DFT results

- ordered Sn₀.₅Si₀.₅O₂ (Cmmm), biaxially strained by -0.5% in the (001) plane: GW (G0W0 from PBE) calculated Eg (direct) 4.239 eV
- Pb₂TiNbO₆ (P4/mmm), using the Pb₂TiVO₆ cell parameters: PBE+rVV10L calculated band gap Eg 0.00 eV